{"compound": "Si(100)-(2×1), with one H on each dimer atom, carrying the product of MoOCl4 → MoOCl3* + Cl* (opening one of the surface's Si-Si bonds)", "system": "reaction MoCl3(μ-O)* + H2 → MoHCl2(μ-O)* + HCl, 10 Pa gas pressure, 1.18 nm² cell", "method": "transition-state theory on rev-vdW-DF2//r²SCAN+rVV10", "remark": "not checked against measurements; a lower path may exist; the precursor's own reaction is doubtful", "Arrhenius activation energy at 250 °C, relative to the adsorbed state [eV]": 0.93, "log10 of the forward rate constant from the adsorbed state (s⁻¹) at 250 °C": 1.0, "log10 of the reaction probability per impingement at T = 250 °C": -12.0}
{"compound": "bare tungsten(110)", "system": "reaction C6H18NSi2* → CH2* + C5H16NSi2* at a full inhibitor layer of hexamethyldisilazane (bound by SiMe3(NHSiMe3) → Si2C6H18N* + ½ H2; 2.0 per nm²), 1.48 nm² supercell", "method": "transition-state theory on r²SCAN+rVV10", "remark": "this method missed its lab check on layers' densities and losses; faster ways of decomposing weren't searched; some of the layer's molecules broke further as it was packed; the product can fall back, so it assumes a further step that takes 1 s; the products may lie far above their lowest places; with estimated vibrations", "log10 of net reaction events per site per second at 150 °C, disregarding competing reactions": 2.7, "log10 of net reaction events per site per second at 250 °C, disregarding competing reactions": 2.1, "log10 of net reaction events per site per second at 350 °C, disregarding competing reactions": 1.6, "log10 of net reaction events per site per second at 450 °C, disregarding competing reactions": 1.3}
{"compound": "a-SiO₂ with an OH site density of 4.1 sites/nm²", "system": "reaction O-[C5H10F3Si]* + MoCl5 → O-MoCl4* + [C5H10F3Si]Cl at a full inhibitor layer of (dimethylamino)dimethyl(3,3,3-trifluoropropyl)silane (bound by SiMe2(C2H4CF3)(NMe2) + H* → SiC5H10F3* + C2H7N; 2.1 per nm²), 10 Pa gas pressure, 1.45 nm² cell", "method": "transition-state theory on optB88-vdW//r²SCAN+rVV10", "remark": "not checked against measurements; one patch of a glass that a learned potential made; the slab has a lower form; with estimated vibrations", "log10 of net reaction events per site per second at 250 °C, disregarding competing reactions": -15.7, "log10 of net reaction events per site per second at 400 °C, disregarding competing reactions": -12.3, "log10 of net reaction events per site per second at 550 °C, disregarding competing reactions": -10.1}
{"compound": "AlN(0001) with 0.75 ML NH₂ + 0.25 ML NH₃ on the surface Al atoms", "system": "reaction Mo(PhEt)2 → Mo(PhEt)* + PhEt (Mo(PhEt)2 = bis(ethylbenzene)molybdenum), 10 Pa gas pressure, 1.00 nm² cell", "method": "transition-state theory on r²SCAN+rVV10", "remark": "this method missed its lab check on sticking probabilities; a higher saddle may lie on the way; a lower path may exist; a structure isn't fully relaxed; an unconfirmed saddle; from a constrained structure, not a true saddle; the polar slab has an unscreened field", "log10 of the reaction probability per impingement at T = 250 °C": -15.1}
{"compound": "bare cobalt(0001)", "system": "MoCl5 adsorbed on a full inhibitor layer of butanethiol (bound by BuSH → C4H9S* + ½ H2; 6.1 per nm²), 1.47 nm² supercell", "method": "r²SCAN+rVV10", "remark": "the adsorbed precursor is ionized, so this holds only at about one per cell", "d(Cl_mol···H_inh), shortest [Å]": 2.83, "elevation of the precursor's Mo above the highest non-hydrogen atom of the undisturbed layer [Å]": 3.5, "adsorbate net charge from Bader analysis [e]": -0.55}
{"compound": "clean NiAl(110) surface", "system": "reaction MoO2Cl2 → MoO2Cl* + Cl* at a full inhibitor layer of butanethiol (bound by BuSH → C4H9S* + ½ H2; 6.5 per nm²), 10 Pa gas pressure, 0.92 nm² cell", "method": "transition-state theory on rev-vdW-DF2//r²SCAN+rVV10", "remark": "not checked against measurements; a product has no bond to the surface, and might desorb; an inhibitor lifts off the surface, over an unknown barrier; from a constrained structure, not a true saddle; includes a rearrangement of the surface; the inhibitors move aside, over an unknown barrier; the top may be a constrained point on the way into the layer; with estimated vibrations", "log10(k_rev/s⁻¹) at 400 °C": 1.5}
{"compound": "wurtzite CoO(0001) with 5.7 bridging OH per nm² (a model of cobalt's native oxide)", "system": "reaction HfCl4 → HfCl3* + Cl* at a full inhibitor layer of (dimethylamino)trimethylsilane (bound by SiMe3(NMe2) + H* → SiC3H9* + C2H7N; 2.8 per nm²), 1.40 nm² cell, gas at 10 Pa", "method": "transition-state theory on r²SCAN+rVV10", "remark": "not checked against measurements; a product has no bond to the surface, and might desorb; a surface atom is drawn up, over an unknown barrier; the product can fall back, so it assumes a further step that takes 1 s; with estimated vibrations", "log10 of net reaction events per site per second at 150 °C, disregarding competing reactions": -14.7, "log10 of net reaction events per site per second at 250 °C, disregarding competing reactions": -12.1, "log10 of net reaction events per site per second at 350 °C, disregarding competing reactions": -11.2}
{"compound": "disordered RuO₂ layer on Ru(0001) with 3.8 OH per nm² (a model of ruthenium's native oxide) versus amorphous SiO₂ with 4.1 OH per nm²", "system": "initial uptake of tetrakis(ethylmethylamido)hafnium with no inhibitor, precursor partial pressure 10 Pa", "method": "transition-state theory on r²SCAN+rVV10 (no better than guessing on published processes)", "remark": "this method missed its lab check on sticking probabilities; first steps on ideal surfaces, not a film's selectivity; one patch of a glass that a learned potential made; the slab has a lower form; this approach missed its lab check on selectivity; uptake on SiO2 may be too high; uptake on oxidised Ru may be too high", "log10(rate on oxidised Ru / rate on SiO₂) at 150 °C": 0.0, "log10(rate on oxidised Ru / rate on SiO₂) at 250 °C": 0.0, "log10(rate on oxidised Ru / rate on SiO₂) at 350 °C": 0.0}
{"compound": "bare platinum(111)", "system": "reaction Ru(tmm)(CO)3 → C7H5O3Ru* + H* (by C-H scission; Ru(tmm)(CO)3 = tricarbonyl(trimethylenemethane)ruthenium) at a full inhibitor layer of acetic acid (bound by AcOH → C2H3O2* + ½ H2; 7.2 per nm²), 10 Pa gas pressure, 1.67 nm² cell", "method": "transition-state theory on r²SCAN+rVV10", "remark": "not checked against measurements; a structure isn't fully relaxed; an inhibitor lifts off the surface, over an unknown barrier; from a constrained structure, not a true saddle; includes a rearrangement of the surface; other bonds change too; the final products' energy is unknown; the inhibitors move aside, over an unknown barrier; with estimated vibrations", "log10 of net reaction events per site per second at 150 °C, disregarding competing reactions": -42.7, "log10 of net reaction events per site per second at 250 °C, disregarding competing reactions": -34.9, "log10 of net reaction events per site per second at 350 °C, disregarding competing reactions": -29.6}
{"compound": "amorphous HfO2 with 6.7 OH per nm²", "system": "reaction O-[C2H6ClSi]* + Hf(NMe2)4 → O-Hf(NMe2)3* + [C2H6ClSi]NMe2 (Hf(NMe2)4 = tetrakis(dimethylamido)hafnium) at a full inhibitor layer of dichlorodimethylsilane (bound by SiMe2Cl2 + H* → SiC2H6Cl* + HCl; 3.3 per nm²), 1.19 nm² cell", "method": "r²SCAN+rVV10", "remark": "an unconfirmed saddle; one patch of a glass that a learned potential made", "TS bond length of the reacting Si–N pair [Å]": 2.76, "TS bond length of the reacting Hf–O pair [Å]": 4.72, "TS bond length of the reacting Si–O pair [Å]": 1.65, "TS bond length of the reacting Hf–N pair [Å]": 2.12}
{"compound": "bare molybdenum(110)", "system": "reaction MoF6 → MoF5* + F* at a full inhibitor layer of butylphosphonic acid (bound by BuPO3H2 → PC4H10O3* + ½ H2; 5.9 per nm²), 1.54 nm² supercell", "method": "r²SCAN+rVV10", "remark": "not checked against measurements; a structure isn't fully relaxed; from a constrained structure, not a true saddle; its electronic state is in doubt; the adsorbed precursor is ionized, so this holds only at about one per cell; the inhibitors move aside, over an unknown barrier", "barrier height measured from the adsorbed state [eV]": 5.49}
{"compound": "a-WO₃ with 4.1 OH/nm² (W native oxide model)", "system": "MoCl5 adsorbed on a full inhibitor layer of acetic acid (bound by AcOH + OH* → C2H3O2* + H2O; 3.4 per nm²), less one molecule per cell,, 1.46 nm² supercell", "method": "rev-vdW-DF2//r²SCAN+rVV10", "remark": "not checked against measurements; one patch of a glass that a learned potential made", "molecular adsorption energy, E(surface + molecule) − E(surface) − E(molecule) [eV]": -0.94}
{"compound": "clean TiN(100) surface", "system": "reaction Mo(cht)(CO)3 → C10H7MoO3* + H* (by C-H scission, on the surface's metal atoms; Mo(cht)(CO)3 = tricarbonyl(cycloheptatriene)molybdenum) at a full inhibitor layer of 3-hexyne (bound by hexyne → C6H9* + ½ H2; 2.8 per nm²), 10 Pa gas pressure, 1.78 nm² cell", "method": "transition-state theory on r²SCAN+rVV10", "remark": "not checked against measurements; a product has no bond to the surface, and might desorb; with estimated vibrations", "log10 of net reaction events per site per second at 150 °C, disregarding competing reactions": -25.1, "log10 of net reaction events per site per second at 250 °C, disregarding competing reactions": -20.9, "log10 of net reaction events per site per second at 350 °C, disregarding competing reactions": -18.1}
{"compound": "clean TiC(100) surface", "system": "reaction C4H9S* → C4H9* + S* at a full inhibitor layer of butanethiol (bound by BuSH → C4H9S* + H*; 2.5 per nm²), 1.21 nm² supercell", "method": "rev-vdW-DF2//r²SCAN+rVV10", "remark": "r2SCAN+rVV10 missed its lab check on layers' densities and losses; a product that is written as adsorbed lies loose; the products may lie far above their lowest places", "heat of reaction at the DFT energy level (ΔE), to adsorbed products [eV]": 0.71}
{"compound": "native-oxide model for ruthenium consisting of a disordered RuO₂ layer on Ru(0001) with 3.8 OH per square nanometre", "system": "reaction [C4H9S]* + HfCl4 → Cl* + [C4H9S]HfCl3 at a full inhibitor layer of butanethiol (bound by BuSH + OH* → C4H9S* + H2O; 3.8 per nm²), 10 Pa gas pressure, 1.57 nm² cell", "method": "transition-state theory on r²SCAN+rVV10", "remark": "not checked against measurements; from a constrained structure, not a true saddle; its electronic state is in doubt; one patch of a glass that a learned potential made; the separated products may be too high; with estimated vibrations", "log10 of net reaction events per site per second at 150 °C, disregarding competing reactions": -11.2, "log10 of net reaction events per site per second at 250 °C, disregarding competing reactions": -6.8, "log10 of net reaction events per site per second at 350 °C, disregarding competing reactions": -4.7}
{"compound": "bare copper(100)", "system": "tetrakis(dimethylamido)hafnium adsorbed on a full inhibitor layer of butanethiol (bound by BuSH → C4H9S* + ½ H2; 5.9 per nm²), less one molecule per cell,, 1.01 nm² supercell", "method": "r²SCAN+rVV10", "remark": "the reference layer relaxed to a lower form", "shortest H···H distance between the molecule and an inhibitor [Å]": 2.16, "elevation of the precursor's Hf above the highest non-hydrogen atom of the undisturbed layer [Å]": 2.9, "adsorbate net charge from Bader analysis [e]": 0.01}
{"compound": "bare ruthenium(0001)", "system": "tetrakis(dimethylamido)hafnium adsorbed on a full inhibitor layer of 1-octanethiol (bound by OctSH → C8H17S* + ½ H2; 5.7 per nm²), 10 Pa gas pressure, 1.57 nm² cell", "method": "transition-state theory on optB88-vdW//r²SCAN+rVV10", "remark": "not checked against measurements; with estimated vibrations", "common logarithm of the fraction of sites occupied by the intact molecule at equilibrium at 250 °C, disregarding reactions": -9.3}
{"compound": "bare Ir(111)", "system": "full inhibitor layer of (dimethylamino)trimethylsilane (bound by SiMe3(NMe2) → SiC5H14N* + ½ H2), 1.59 nm² cell, 1.9 molecules per nm²", "method": "r²SCAN+rVV10", "maximum pinhole diameter after loss of the most weakly bound molecule [Å]": 7.8, "A_vdW/A_surface, with A_vdW the area covered by the molecules' van der Waals spheres": 0.81, "diameter of the largest opening between the molecules [Å]": 1.9, "mean molecular height above the surface, measured to the topmost atom [Å]": 5.5}
{"compound": "2×1 reconstruction of the Si₀.₅Ge₀.₅ (100) surface terminated with one chlorine per dimerized atom", "system": "reaction Cl* + Si3H8 → H* + SiH(SiH3)2Cl, 1.22 nm² supercell", "method": "HSE06-D3(BJ)//r²SCAN+rVV10", "remark": "r2SCAN+rVV10 missed its lab check on barriers; one random arrangement of the alloy", "barrier height measured from the adsorbed state [eV]": 1.39, "ETS relative to the separated reactants [eV]": 0.96}
{"compound": "2×1-reconstructed Ge(100) with both atoms of each dimer terminated by one H apiece", "system": "reaction Ge-H* + Hf(NMe2)4 → Ge-NMe2* + HfH(NMe2)3 (Hf(NMe2)4 = tetrakis(dimethylamido)hafnium), 10 Pa gas pressure, 1.28 nm² cell", "method": "transition-state theory on rev-vdW-DF2//r²SCAN+rVV10", "remark": "this method missed its lab check on sticking probabilities; a lower path may exist; with estimated vibrations", "log10 of the forward rate constant from the adsorbed state (s⁻¹) at 250 °C": 2.8}
{"compound": "a-Al₂O₃ with an OH site density of 7.2 sites/nm²", "system": "reaction [C6H6N]* + WOCl4 → Cl* + [C6H6N]WOCl3 at a full inhibitor layer of aniline (bound by aniline + OH* → C6H6N* + H2O; 4.5 per nm²), less one molecule per cell,, 10 Pa gas pressure, 1.11 nm² cell", "method": "transition-state theory on HSE06-D3(BJ)//r²SCAN+rVV10", "remark": "not checked against measurements; from a constrained structure, not a true saddle; its electronic state is in doubt; one patch of a glass that a learned potential made; the slab has a lower form; with estimated vibrations", "log10 of net reaction events per site per second at 250 °C, disregarding competing reactions": -2.2, "log10 of net reaction events per site per second at 400 °C, disregarding competing reactions": -1.8, "log10 of net reaction events per site per second at 550 °C, disregarding competing reactions": -1.6}
{"compound": "hydroxylated rutile SnO2(110), with 4.7 terminal OH and 4.7 bridging OH per nm²", "system": "reaction O-H* + Ru(EtCp)2 → O-Ru(EtCp)* + EtCpH (Ru(EtCp)2 = bis(ethylcyclopentadienyl)ruthenium), 1.29 nm² cell, gas at 10 Pa", "method": "transition-state theory on HSE06-D3(BJ)//r²SCAN+rVV10", "remark": "r2SCAN+rVV10 missed its lab check on sticking probabilities; an electron probably moves on adsorption; sensitive to the slab's thickness", "Arrhenius activation energy at 250 °C, relative to the adsorbed state [eV]": 2.36, "log10 of the forward rate constant from the adsorbed state (s⁻¹) at 250 °C": -9.2}
{"compound": "Si-H/NH-terminated β-Si₃N₄(0001) (6.0 and 6.0 nm⁻², respectively)", "system": "reaction N-H* + Ru(EtCp)2 → N-Ru(EtCp)* + EtCpH (Ru(EtCp)2 = bis(ethylcyclopentadienyl)ruthenium), 1.50 nm² supercell", "method": "r²SCAN+rVV10", "remark": "other bonds change too", "final-state (FS) bond length of the new Ru–N bond [Å]": 1.98}